Simulation summary

compound & space group & functional & remark & result \\
\hline
Ca$_{4}$NPTe & No. 63 & PBEsol & - & hole mass (harmonic mean over directions) 0.301 m_e; shear modulus (Hill average) 36.15 GPa; Young's modulus (Hill average) 89.29 GPa; Poisson's ratio (Hill average) 0.235; longitudinal speed of sound in a polycrystal 5.568 km/s \\
SrSn3S4 & R-3m & mTASK & - & hole mass (harmonic mean over directions) 0.185 m_e \\
Ba$_{6}$S$_{5}$Te & No. 12 & r2SCAN & - & hole mass (harmonic mean over directions) 0.638 m_e \\
K2Na2SnO4 & C2/m & SCAN & doubtful & hole mass (harmonic mean over directions) 1.607 m_e \\
Ti$_{3}$Pt$_{3}$Ge$_{2}$Si & No. 119 & PBEsol & - & hole mass (harmonic mean over directions) 0.681 m_e; shear modulus (Hill average) 67.28 GPa; Young's modulus (Hill average) 178.5 GPa; elastic constant C11 275.0 GPa; elastic constant C12 97.36 GPa \\
Na2LiSb & F-43m & PBEsol & - & hole mass (harmonic mean over directions) 0.223 m_e; shear modulus (Hill average) 14.22 GPa; Young's modulus (Hill average) 36.14 GPa; elastic constant C11 36.37 GPa; elastic constant C12 21.26 GPa \\
KRbCdZn$_{2}$Se$_{4}$ & No. 8 & optB88-vdW & doubtful & hole mass (harmonic mean over directions) 0.738 m_e \\
Ca$_{4}$Sn$_{2}$TeSe$_{5}$ & No. 12 & PBEsol & doubtful: it relaxed to a cell whose proportions differ from the given one's by over 8% & hole mass (harmonic mean over directions) 0.309 m_e; shear modulus (Hill average) 29.51 GPa; Young's modulus (Hill average) 74.01 GPa; highest zone-centre vibration of the computed cell 240.9 cm⁻¹; energy of mixing from Ca2SnTe3 and Ca2SnSe3 in the P-3m1 structure 23.40 meV/atom; Poisson's ratio (Hill average) 0.254 \\
Lu4S2TeSeH4 & C2/m & r2SCAN & - & hole mass (harmonic mean over directions) 0.241 m_e \\
BaGaAlTe$_{4}$ & No. 125 & r2SCAN+D3(BJ)-ATM & - & hole mass (harmonic mean over directions) 0.653 m_e \\
BeZn$_{2}$CdS$_{4}$ & No. 111 & r2SCAN & - & hole mass (harmonic mean over directions) 0.461 m_e \\
LaAlSeS & Pm & vdW-DF-C09 & doubtful & hole mass (harmonic mean over directions) 0.589 m_e \\
Al4PAs2Sb & I-42m & r2SCAN & - & hole mass (harmonic mean over directions) 0.320 m_e \\
HgZn$_{3}$S$_{2}$Se$_{2}$ & No. 38 & MGGAC & - & hole mass (harmonic mean over directions) 0.405 m_e \\
B$_{3}$Al$_{2}$P$_{2}$Sb$_{3}$ & No. 160 & r2SCAN & - & hole mass (harmonic mean over directions) 0.278 m_e \\
NaAlSnTe$_{4}$ & No. 82 & LDA & doubtful & hole mass (harmonic mean over directions) 0.963 m_e \\
Mg$_{2}$Sb$_{2}$SeS$_{3}$I$_{2}$ & No. 8 & PBEsol & - & hole mass (harmonic mean over directions) 0.668 m_e; shear modulus (Hill average) 24.28 GPa; Young's modulus (Hill average) 60.32 GPa; highest zone-centre vibration of the computed cell 310.0 cm⁻¹; energy of mixing from MgSbSe2I and MgSbS2I in the C2/m structure -0.534 meV/atom; Poisson's ratio (Hill average) 0.242 \\
CdGa$_{2}$SiAs$_{4}$ & No. 121 & r2SCAN & - & hole mass (harmonic mean over directions) 0.128 m_e \\
Zn$_{2}$MgSeTeS & Cm & OFR2 & doubtful & hole mass (harmonic mean over directions) 0.367 m_e \\
KAg$_{2}$AlF$_{6}$ & No. 225 & r2SCAN & doubtful & hole mass (harmonic mean over directions) 5.100 m_e \\
In$_{2}$AlP$_{2}$As & No. 119 & SG4 & - & hole mass (harmonic mean over directions) 0.165 m_e; shear modulus (Hill average) 32.21 GPa; Young's modulus (Hill average) 83.81 GPa; elastic constant C11 122.3 GPa; elastic constant C12 34.57 GPa \\
Rb2KInI4 & P2/m & r2SCAN & doubtful & hole mass (harmonic mean over directions) 1.596 m_e \\
AgBGeO4 & I-4 & PBEsol & doubtful & hole mass (harmonic mean over directions) 2.963 m_e \\
Zn$_{3}$SnS$_{4}$ & No. 121 & r2SCAN & - & hole mass (harmonic mean over directions) 0.787 m_e \\